With optB88-vdW, we obtain for GeSi$_3$C$_3$Sn (C2) (remark: doubtful: the k-points may have missed a band edge, or a crossing of bands) a reciprocal of the direction-averaged inverse hole effective mass of 0.569 m0.
Calculations on VSi (Cmmm) with GGA-PBEsol yield a lowest zone-center optical phonon frequency (negative if imaginary) of -66.06 1/cm.
With HSE, we obtain for V$_2$RbO$_5$ (Pmmn) a largest single-site spin moment (m$_{max}$) of 0.640 μB.
Calculations on ordered NiGe$_{0.25}$Si$_{0.75}$ (Pm) with PET-OMat-S (machine-learned potential) yield a lowest zone-center optical phonon frequency (negative if imaginary) of 137.0 1/cm.